Computed values

According to r2SCAN ΔSCF on r2SCAN+rVV10 geometries, a surface Hf atom (bonded to 6 O, and to F of the adsorbate; 3.3 Å below the adsorbate-free surface's top heavy atom) beside intact adsorbed SF4 on amorphous HfO2 with 6.7 OH per nm² (coverage 0.84 per nm²) (remark: its lab check passed, but had no case like this; one small patch, and a learned potential made the glass; less sure for a transition metal in a compound) has a hafnium 4f7/2 core-electron binding energy shift (ΔCEBE) from the same level in the substrate of 0.35 eV, an initial-state contribution to the Hf 4f7/2 core-level shift relative to the substrate peak of 0.23 eV and a final-state term of ΔE$_B$(Hf 4f7/2) relative to the substrate peak of 0.12 eV.